GGA-PBEsol run on GeSi2Sn3 (Imm2), under biaxial strain of -1% in the (001) plane (remark: without LO-TO splitting) finished: maximum zone-center phonon frequency (no LO-TO splitting) = 385 cm-1
MACE-MPA-0 (machine-learned potential) run on Al4As3In2Sb3 (P3m1) finished: VRH shear modulus G = 21.44 GPa, Young's modulus (Voigt–Reuss–Hill average) = 56.28 GPa, elastic constant C11 = 75.56 GPa, elastic constant C12 = 37.11 GPa, elastic constant C13 = 31.73 GPa, elastic constant C33 = 99.38 GPa
GGA-PBEsol run on Zn2LaAs2 (P-3m1) finished: basal-plane ρλ = 13.73 10⁻¹⁶ Ω m², ρ0λ along c = 98.50 10⁻¹⁶ Ω m², Voigt-Reuss-Hill Poisson ratio ν_VRH = 0.325, speed of sound (longitudinal, polycrystalline) = 4.233 km/s, transverse acoustic velocity vT in polycrystalline form = 2.155 km/s, elastic Debye temperature θD = 259.2 K
HSE06 hybrid DFT run on ordered Ga0.75Al0.25As0.25Sb0.5P0.25 (Pm) finished: average volume per atom = 25.1 Å3/atom